Calculated properties

SiO₂(101) (α-cristobalite, single SiOH: 4.9 nm⁻²), O atom (in C2HO3Ru; bonded to C; one of 2 alike) of the adsorbed product of the step O-Ru(C5H5)(CO)2* + H2O → O-Ru(OH)(CO)2* + CpH (earlier: RuCpEt(CO)2 binds at O-H and loses Et as C2H6), coverage 0.61 per nm²
functional: PBEsol ΔSCF on r²SCAN+rVV10 geometries
remark: its lab check passed, but had no case like this; the product may have lower forms
oxygen 1s ionisation energy referred to the adsorbate-free surface's vacuum level after calibration against a single measured line: 539.92 eV
ΔBE(O 1s) vs. the substrate peak: 1.98 eV